Crystal & Space group & System & expt. & Theory & Remark & Result \\
\hline
MnRu$_3$ & P4/mmm & - & - & PBEsol & doubtful & average volume per atom 12.7 Å^3/atom \\
Tl$_3$BiSbCl$_9$ & P3m1 & - & - & PBE & - & ΔH$_f$ -1.01 eV per atom \\
Sr$_2$CaMoO$_6$ & Fm$\bar{3}$m & at a pressure of 1.5 GPa & - & PBE & doubtful & directional harmonic mean hole mass ⟨1/m$_h$*⟩⁻¹ 1.596 mₑ \\
zinc sulfate & F$\bar{4}$3m & - & ZnSO4 (orthorhombic, Pnma): formation enthalpy = -982.8 kJ/mol (298 K) & WC & - & ΔH$_f$ -1.23 eV per atom \\
NbW$_2$CN$_2$ & Cm & -0.75% equibiaxial strain in (001) & - & PBEsol & - & mean density of states in a window of roughly ±0.2 eV centred on E$_F$ 0.301 states/eV per atom; elastic strain energy 2.885 meV per atom; average in-plane stress (tensile positive) -5.895 GPa \\
Al$_2$NP & P3m1 & +2.4% equibiaxial strain in (0001) & - & r2SCAN & - & average volume per atom 15.5 Å^3/atom \\
ordered CuS$_{0.8}$Se$_{0.2}$ & R3m & - & - & PET-MAD-S 1.6 (machine-learned potential) & without LO-TO splitting & highest Γ-point phonon frequency 333 cm-1 \\
Ag$_2$Cr$_3$TaO$_8$ & P6$_3$mc & - & - & PBE+U & - & ΔH$_f$ -2.04 eV per atom \\
BaSnS$_3$ & R3m & - & - & PET-OMat-S (machine-learned potential) & without LO-TO splitting & highest Γ-point phonon frequency 249 cm-1 \\
LaInSb & I4$_1$md & at a pressure of 1.5 GPa & - & PBE & - & mean density of states in a window of roughly ±0.2 eV centred on E$_F$ 0.409 states/eV per atom \\
TaNbO$_5$ & I4mm & at a pressure of 8 GPa & - & PBE & doubtful & directional harmonic mean hole mass ⟨1/m$_h$*⟩⁻¹ 1.493 mₑ \\
ordered InSe$_{0.875}$S$_{0.125}$ & P3m1 & - & - & MACE-MPA-0+D3(BJ) (machine-learned potential) & - & average volume per atom 29.8 Å^3/atom \\
CePbAl2O6 & R32 & -1.2% biaxial strain in the (0001) plane & - & SevenNet-l3i5 (machine-learned potential) & - & average volume per atom 10.9 Å^3/atom \\
PtNi$_3$Ge$_4$ & Pm & (001) in-plane biaxial strain of +4.5%, no out-of-plane cell relaxation & - & vdW-DF-cx & doubtful: it includes the strain energy of another functional's geometry & elastic strain energy 74.93 meV per atom \\
Li2CdGeO4 & C2/m & - & - & r2SCAN & - & conduction-band effective mass 0.38 mₑ \\
zirconium disulfide & P$\bar{3}$m1 & - & band gap = 1.68 eV (n-type) & HSE06 & - & theoretical band-gap energy 1.42 eV \\